Simulation summary

[HSE06 hybrid DFT] 4H-SiC, (Be_Si–H_i) defect complex, 4H polytype, charge 0, spin 1/2, on the quasi-cubic site of Si, about C1 symmetry, nucleus: Si with 4 C at 1.86 to 1.90 Å, 1.86 Å from the atom with the most spin (remark: the isotropic part lacks core polarization): eigenvalue of A(²⁹Si) closest to zero = 19.3 MHz, ²⁹Si principal hyperfine coupling constant (intermediate in magnitude) = 19.9 MHz, largest-magnitude principal value of the ²⁹Si hyperfine tensor = 20.5 MHz